formula; symmetry; case; method; remark; result
NaCl-type SnAs; -; geometry optimized at the r²SCAN level; PBEsol + Boltzmann transport with a constant relaxation time; the same calculation in r2SCAN missed its lab check on Hall coefficients for a constant mean free path; ordinary Hall coefficient R0 in the weak-field limit at 295 K (negative for electron-like carriers) -1.86 ×10⁻¹⁰ m³/C
the gas-phase dissociative ionization e⁻ + SnCl3(OSiH3) → SnCl3 + SiH3O⁺ (rearranged) + 2 e⁻; -; -; r2SCAN-D4//ωB97X-D3(BJ); not checked against measurements; thermodynamic threshold (T = 0 K) 9.93 eV
near-interfacial V_O in an amorphous HfO2/In2O3 bilayer, both layers amorphous; -; layer: amorphous HfO2, distance from interface 2: 0.7 Å, bonded atoms: 2 Hf + 2 In; HSE; "one site in one model; one charge is only metastable; a nearby site is lower; a lower state of another sort isn't counted; not converged with the cell's size; a lower structure may be missing; this method missed its lab check"; "thermodynamic charge-state transition energy (+2/0) measured from the valence band top of amorphous In2O3 3.37 eV; energy from the +2/0 transition level up to the amorphous In2O3 CBM -1.34 eV; thermodynamic charge-state transition energy (+2/0) measured from the valence band top of amorphous HfO2 3.38 eV; energy from the +2/0 transition level up to the amorphous HfO2 CBM 2.18 eV"
neutral hydrolysis of the Ge–H bond of SiGe in aqueous media (cluster model: GeH(SiH3)F–H); -; associative reaction in pure water with 3 more waters included explicitly; PBE0-D3(BJ)/SMD//B3LYP-D4; "this method missed its lab check; the change with temperature is unreliable; ωB97M-V's barriers for Ge and SiGe are far above those from measured etch rates"; "common logarithm of the transition-state theory (TST) rate per bond per second in pure water at 80 °C -6.8; common logarithm of the transition-state theory (TST) rate per bond per second in pure water at 160 °C -4.6"
the gas-phase dissociation GeF4 → GeF3 + F; -; -; r2SCAN-D4//ωB97X-D3(BJ); not checked against measurements; D_0 5.16 eV
adsorbed cyclo[CH(SiCl2)CHCHCHCH] on C54-phase TiSi2(111) (Si termination); -; -; r2SCAN+rVV10//rev-vdW-DF2; the same calculation in rev-vdW-DF2 missed its lab check; energy of formation from HCl(g), SiH4(g), CH4(g) and H2(g) 4.01 eV
polar Pca2₁ phase of Hf0.5Zr0.5O2 with 12.5 cat.% Ga and 12.5 cat.% Nb; -; stress-free, Hf12Zr12Ga4Nb4O64 SQS supercell, one configuration; r2SCAN+rVV10; -; "Q_Bader(Ga), mean 2.02 e; Q_Bader(Hf), mean 2.73 e; Q_Bader(Zr), mean 2.69 e; Q_Bader(Nb), mean 2.88 e; Q_Bader(O), mean -1.32 e"
4H-SiC; P63mc; Mo on C's site, on the 2b site with 4 Si neighbours at a mean 1.88 Å; r2SCAN with HSE06 band edges; -; "zero-phonon line (ZPL) for hole capture at q = 0 1.81 eV; reorganization energy for hole capture by the q = 0 defect 0.26 eV; mean phonon energy Eph for capture of a hole by the 0 charge state 79 meV; lower bound on the electron–phonon coupling strength (Huang–Rhys S) for hole capture at defect charge 0 3.3; classical activation barrier to radiationless hole capture at a centre of charge 0 2.30 eV; photoluminescence linewidth at room temperature for recombination of a valence-band hole with the defect in charge state 0 0.35 eV"